Calculated properties

[DD-r2SCAN] hexagonal La2O3 in #164, C replacing O, overall spin moment 1 μB when the defect charge is +3, 2 μB when it is +2, metastable arrangement when it is +3 (remark: one charge is never the lowest (negative U)): generalized coordinate change ΔQ, charge states +3/+2 = 3.18 amu^½ Å, largest atom displacement on changing charge state, +3/+2 = 0.15 Å
[ωB97M-V/SMD//B3LYP-D4] aqueous SiF3-N(CH3)2 + OH⁻ reaction (Si–N cleavage, SiCN cluster model), 1 M etchant, 3 more waters treated explicitly, associative channel (remark: this method missed its lab check): ΔG(INT3, adduct) vs. separated reactants at 25 °C = -77.9 kJ/mol, Gibbs free energy of the product complex relative to the separated reactants at 25 °C = -116.7 kJ/mol
[rev-vdW-DF2] HCO adsorbed on Ru(0001) precovered with 0.6 cymene per nm², 1.59 nm² cell, cymene: p-cymene (remark: an adsorbed state may be short-lived): shortest interfacial C–Ru bond, adsorbate C to surface Ru = 1.98 Å, shortest interfacial O–Ru bond, adsorbate O to surface Ru = 2.15 Å, d(C–H) in the adsorbate = 1.11 Å, d(C–O) in the adsorbate = 1.28 Å
[DFT-HSE06] Mg on In's site near the interface of amorphous HfO2 on amorphous In3GaZn2O8, 1.1 Å into the amorphous In3GaZn2O8 from interface 2, at a site bonded to 6 O, Fermi level at the VBM of amorphous In3GaZn2O8, against hcp Mg and tetragonal In (remark: one site in one model; a hybrid's energy for a metal is a doubtful reference; not checked against measurements): formation energy of the -1 charge state = 0.45 eV
[transition-state theory on rev-vdW-DF2//r2SCAN+rVV10] α-cristobalite SiO2(101) with 4.9 single silanols per nm², reaction O-GeH3* + O3 → O-GeH2(OOOH)* (oxidant's insertion; following O-H* + Ge2H6 → O-GeH3* + GeH4; the grafted Ge is bonded to one O of the surface; GeH3 = germyl), 1.63 nm² cell (remark: not checked against measurements; one determinant describes ozone poorly): log10 k (s⁻¹) for barrier crossing from the adsorbed state, 300 °C = 10.7, log10 k (s⁻¹) for barrier crossing from the adsorbed state, 400 °C = 10.8
[RPBE] hexagonal HfB2 in #191, AlB2 prototype, fully relaxed shear in the (0001)[1-100] slip system: Cauchy shear stress at 1.4% shear strain = 3.48 GPa, Cauchy shear stress at 3.5% shear strain = 8.63 GPa, Cauchy shear stress at 7% shear strain = 16.8 GPa, Cauchy shear stress at 10.5% shear strain = 24.1 GPa, Cauchy shear stress at 14% shear strain = 30.2 GPa, Cauchy shear stress at 17.5% shear strain = 34.8 GPa
[PBEsol on HSE06 geometries] cubic Y2O3 in Ia-3, vacancy of O next to a vacancy of Y, charge 0, spin 1/2, on the Y site with 6 O at a mean 2.28 Å, about C1 symmetry, nucleus: O with 3 Y at 2.28 to 2.39 Å, with the most spin (remark: this charge is never the stable one): ¹⁷O A_iso = -21.0 MHz, electron–nuclear dipolar coupling constant T for ¹⁷O (A∥ = A_iso + 2T) = -89.9 MHz, ¹⁷O C_Q = -10.1 MHz, N↑ − N↓ in the atom's Voronoi cell = 0.630 electrons
[PBE0-D3(BJ) on r2SCAN+rVV10 geometries] vitreous La2Hf2O7, reaction La-O + NH3 → La-NH2 + H-O of one molecule with one La-O bond, d(La–O) = 2.41 Å, site selected for a low-lying TS and product, La attacked (6 O neighbours), O leaving (1 Hf + 2 La, at 86° and 117° to the bond) (remark: not checked against measurements; a learned potential made the glass; other bonds change too; the search is unsure in glasses with a metal; the energy may include a settling of the glass): energy of the unreacted molecule adjacent to the bond vs. the isolated molecule and guest-free glass = -0.16 eV
[r2SCAN on HSE06 geometries] monoclinic HfO2 in #14, Ba replacing Hf, charge -1, spin 1/2, about C1 symmetry, nucleus: Hf with 7 O at 1.98 to 2.33 Å, 2.28 Å from the atom with the most spin (remark: this charge is never the stable one; the isotropic part lacks core polarization): ¹⁷⁷Hf Fermi contact hyperfine interaction = -18.5 MHz, ¹⁷⁷Hf anisotropic hyperfine parameter b (A∥ = a + 2b) = -0.58 MHz
[PBE0-D3(BJ) on r2SCAN+rVV10 geometries] vitreous In2O3, reaction In-O + NH3 → In-NH2 + H-O of one molecule with one In-O bond, at one representative 2.16 Å In–O bond, attacked In coordinated by 6 O, leaving O by 4 In at 100°, 110° and 127° to that bond (remark: a learned potential made the glass): calculated E_g (Γ point, unreacted cell without the molecule) = 2.91 eV, calculated reactant-state energy gap of the cell at the Gamma point (molecule alongside) = 2.60 eV, calculated transition-state band gap at Γ = 2.77 eV, calculated product-state energy gap of the cell at the Gamma point = 2.75 eV
[r2SCAN+rVV10] adsorbate-free InAs(110), etch step *InCl + Cl2(g) → *InCl-Cl + Cl (on 1 As), where Cl is shared with In (Cl2 splitting its Cl-Cl bond; once the site has reacted with 1 Cl2), 1.57 nm^2 surface supercell (remark: not checked against measurements; a barrierless path may exist; a higher saddle may lie on the way; a lower path may exist; the saddle covers only a later part of the step): barrier height measured from the initial state of the reaction path = 0.44 eV, TS energy relative to separated reactants = -2.30 eV
[r2SCAN+rVV10] bare Ta(110) slab, Al atom (in C2H5Al; bonded to 2 C, and to 3 Ta of the surface) of reacted AlMe2Cl (split into C2H5Al (on Ta), H (on Ta) and Cl (on Ta)), adsorbed at an areal density of 0.81/nm² (remark: other products may be lower): min. Al-C bond distance = 1.95 Å, longest Al–C bond = 2.21 Å, shortest adsorbate–surface Al–Ta distance = 2.70 Å, longest adsorbate–surface Al–Ta bond = 3.04 Å, height above the topmost non-hydrogen atom of the adsorbate-free surface = 2.2 Å